Calculated properties

We ran r2SCAN on Gd incorporated on the In sublattice in indium arsenide (InAs) (neutral) (remark: the host's gap nearly or wholly closes in this functional) and found that its stretching force constant between Gd and As (the 4 nearest As) is 5.9 eV/Å².